First-principles data

crystal, space group, system, theory, work function [eV]
SiC2(11-20) surface, "P-3m1, no. 164", 5.8-Å-thick slab, DFT (PBEsol), 4.77
PtGe2, Pnnm, "(100) surface, 11.6 Å film", DFT (PBEsol), 4.80